With r²SCAN+rVV10, we obtain for NbMoTe3I (space group Pmmn) a vacuum level offset ΔE_vac between the two sides of an isolated layer of 0.00 eV.